Computed values

crystal & symmetry & theory & static relative permittivity & experiment \\
\hline
Cr₄OF₁₁ & #1 & r2SCAN+U and HSE06 & 6.1 & - \\
BiCuW₂O₈ & #2 & r²SCAN & 43.6 & - \\
CuCo₄InSe₈ & #216 & r²SCAN & 17.6 & - \\
BiMgO(PO₄) & #14 & r²SCAN & 13.1 & - \\
Ba₃GaS₄Cl & #62 & r2SCAN and r2SCAN+rVV10 & 12.7 & - \\
VS₃O₉ & #9 & r2SCAN+U and HSE06 & 12.8 & - \\
TaPtAl & #216 & r²SCAN & 25.9 & - \\
Ag2HgI4 & P-42m & r2SCAN and r2SCAN+rVV10 & 9.0 & - \\
K2S5 & P212121 & r2SCAN and r2SCAN+rVV10 & 6.9 & - \\
CuCd₂GaTe₄ & #121 & r2SCAN and r2SCAN+rVV10 & 12.1 & - \\
As₂Se₃ & #62 & r2SCAN and r2SCAN+rVV10 & 89.3 & As2Se3 (amorphous): static permittivity = 12.25 \\
Ge2SeS & R3m & r2SCAN and r2SCAN+rVV10 & 11.5 & - \\
defect chalcopyrite MnGa₂Se₄ & - & r2SCAN and PBEsol+U & 10.0 & - \\
GaCrWO6 & P42nm & r2SCAN+U and HSE06 & 21.2 & - \\
SrWON₂ & #1 & r²SCAN & 48.3 & - \\
Zr₂Pt₂GaSb & #122 & r²SCAN & 20.2 & - \\
V₂O₅ & #43 & r²SCAN & 5.7 & V2O5 (Pmmn): static permittivity = 13.8 \\
CuMnF₆ & #148 & r2SCAN+U and HSE06 & 5.9 & - \\
hexagonal NiSe & - & PBEsol+U & 22.9 & - \\
GaPO₂S₂ & #5 & r²SCAN & 6.5 & - \\
BaSr₂Hf₂O₇ & #139 & r²SCAN & 46.3 & - \\
Mn(BF₄)F & #15 & r2SCAN+U and HSE06 & 5.0 & - \\
Ca2AlRhO5 & Cmc21 & r²SCAN & 13.0 & - \\
Zn3MnSe4 & I-42m & r2SCAN and PBEsol+U & 10.0 & - \\